First-principles data

According to DFT (r2SCAN), KGa3Sn (I4mm) has a crystallographic density Dx of 5.06 g/cm^3, a cohesive energy of the solid of 2.72 eV atom⁻¹ and a DOS at EF of 0.211 per eV per atom.